First-principles data

Within r²SCAN, an isolated F solute atom in ZrAl4C4 [P-3m1, #164] is found to have a heat of solution of F on C's site of -4.31 eV, a heat of solution of F on C's site at saturation of 0.72 eV and a change of volume by one atom of F on C's site of 2.7 Å³.

An isolated F solute atom in V12Al3C8 [P63/mcm, #193] was studied in r²SCAN, where its heat of solution of F on C's site equals -1.69 eV, its heat of solution of F on C's site at saturation equals 3.25 eV and its change of volume by one atom of F on C's site equals 3.1 Å³.